Calculated properties

TiCuGe (I4/mmm, #139) was studied in DFT-r2SCAN (remark: metallic, and in good metals electrons carry most of the heat), where its electronic thermal conductivity by Wiedemann Franz at 300 K equals 56 W/(m K), its bulk over shear modulus equals 1.77, its longitudinal sound speed equals 6.02 km/s, its transverse sound speed equals 3.42 km/s, its mean sound speed equals 3.80 km/s, its Debye temperature equals 465 K and its minimum lattice thermal conductivity equals 1.2 W/(m K).

orthorhombic molybdenum monoboride was studied in DFT-r2SCAN (remark: metallic, and in good metals electrons carry most of the heat), where its electronic thermal conductivity by Wiedemann Franz at 300 K equals 58 W/(m K), its bulk over shear modulus equals 1.56, its longitudinal sound speed equals 8.35 km/s, its transverse sound speed equals 4.91 km/s, its mean sound speed equals 5.44 km/s, its Debye temperature equals 744 K and its minimum lattice thermal conductivity equals 2.1 W/(m K). Measurements on MoB (phase not stated) find a Debye temperature of 553 K (calorimetric, low-temperature specific heat).